Calculated properties

crystal & symmetry & functional & remark & ΔE$_{mix}$ vs. P21/m SnSTe and P21/m SnSeTe [meV atom⁻¹] \\
\hline
Sn2SeSTe2 & No. 6 & r2SCAN & doubtful: it includes the strain energy of another functional's geometry & 1.529 \\
Sn$_4$Se$_3$STe$_4$ & Cm, no. 8 & r2SCAN & doubtful: it includes the strain energy of another functional's geometry & 0.564 \\